First-principles data

Calculations on xenon in Im-3m (at 4 gigapascals) with PET-OMat-S+D3(BJ) (machine-learned potential) yield an average volume per atom of 40.8 Å³ per atom.

Calculations on Ta5Fe in Cmmm with DFT-r2SCAN yield an average volume per atom of 16.9 Å³ per atom.

Calculations on Ru4FeAl3 in P4/mmm (-2.25% uniaxial strain along [001]) with DFT-r2SCAN yield an average volume per atom of 13.0 Å³ per atom.

Calculations on scandium zirconium tin oxide (Sc₆ZrSnO₂) in Cm with DFT-HSE06 yield an average volume per atom of 18.7 Å³ per atom.

Calculations on the Nb-Ta-Mo compound Nb₂Ta₃Mo₄ in P-3m1 with DFT-HSE06 yield an average volume per atom of 16.7 Å³ per atom.

With CHGNet 0.3.0 (machine-learned potential), we obtain for the Hf-Ti-Pd-Cu compound Hf₂Ti₂PdCu in Cmmm (-1.2% (001) biaxial strain) (remark: doubtful: it relaxed to a cell whose proportions differ from the given one's by over 8%) an average volume per atom of 17.5 Å³ per atom.

With r²SCAN+rVV10, we obtain for titanium tantalum vanadium carbide (Ti₂TaV₃C₄) in P-3m1 (at 4 gigapascals) an average volume per atom of 11.3 Å³ per atom.

Calculations on the Ni-Cu-Al compound Ni₂CuAl₃ in P3m1 with DFT-HSE06 yield an average volume per atom of 13.0 Å³ per atom.